| formula | symmetry | case | method | result |
|---|---|---|---|---|
| TiMnPd14 | P4/mmm | neutral H interstitial, 32-atom cell | PBEsol | N(E) within ~0.4 eV of EF 1.024 states/eV per atom; spin polarization P close to the Fermi level 0.47 %; net spin magnetisation per cell 9.123 μ_B; largest on-site spin moment 3.833 μ_B |
| Ca3Co4Ga2 | C2/m | (010) surface, 4.1 Å film | r²SCAN+SOC | N(E) within ~0.2 eV of EF 0.559 states/eV per atom; largest on-site spin moment 1.792 μ_B; magnitude of the largest atomic orbital magnetic moment 0.084 μ_B |